First-principles data

## monoclinic Be3MgTe4 in P21
r2SCAN+rVV10 results
ΔHf: -0.56 eV atom⁻¹

## La2Pd15Au2 in R-3m
r²SCAN results
ΔHf: -0.38 eV atom⁻¹

## cubic Co20MoTa2B6 in Fm-3m
r²SCAN results
maximum magnetic moment on an individual atom: 1.47 μ_B
magnetic polarization J: 0.96 T
absolute spin polarisation at the Fermi level: 49 %
FM stabilisation energy against the most favourable competing order: 37 meV per magnetic atom

## rhombohedral IrInS3 in R-3
r2SCAN+rVV10 results
ΔHf: -0.61 eV atom⁻¹

## tetragonal Cu3TlO2 in I4/mmm
HSE results
300 K lattice thermal conductivity (LTC) along a from the Peierls–Boltzmann equation using HSE06: 0.58 W/(m K)
lattice thermal conductivity κb at 300 K from HSE06 BTE calculations: 0.58 W/(m K)
lattice part of the thermal conductivity parallel to c at 300 K (Boltzmann transport theory, HSE06 hybrid DFT): 0.32 W/(m K)
phonon mean free path at which the normalized cumulative κL reaches 0.5 (BTE with HSE06, T = 300 K): 4.0 nm
Tr(κL)/3 of the isotope-pure crystal at 300 K from the phonon Boltzmann equation with HSE06: 0.50 W/(m K)
fractional four-phonon scattering rate Γ4/Γ_tot of heat-carrying phonons at 300 K from the HSE06 Boltzmann transport equation (BTE): 23.0 %

## tetragonal PdCs2I2Cl4(101) surface in I4/mmm
r2SCAN+rVV10 results
ionization energy: 6.06 eV

## rhombohedral K6NaCaScC6N12 in R3m
r2SCAN, from the elastic constants results
polycrystalline longitudinal sound velocity: 5.41 km/s
polycrystalline transverse sound velocity: 2.51 km/s
Debye temperature (TD) derived from the elastic tensor: 328 K

## Cd2TaNbO6 in P3
HSE results
V/N: 18.0 Å³ per atom